Simulation summary

B2GP-PLYP-D3(BJ)//ωB97X-D3(BJ) run on gas-phase dissociation NbCl5(OMe2) → NbCl4(OMe2) + Cl (remark: not checked against measurements) finished: BDE(0 K) = 2.99 eV
PBEsol on r²SCAN geometries run on TiSi2 (Cmcm), interstitial Cd (remark: not checked against measurements; it pushes an atom of Si off its site) finished: solution energy of Cd relative to bulk Cd = 5.66 eV